Calculated properties

Formula & System & Theory & Remark & BE(C 1s) relative to E_vac of the surface prior to adsorption (single-line experimental calibration) [eV] \\
\hline
clean α-Al2O3(0001) surface & C atom (in C3H9Si; bonded to 3 H and Si; C-Si 1.90 Å) of the adsorbed product of the step SiMe3Cl → SiMe3* + Cl*, coverage = 0.73/nm2 & PBEsol ΔSCF on r2SCAN+rVV10 geometries & its lab check passed, but had no case like this; the product may have lower forms & 289.54 \\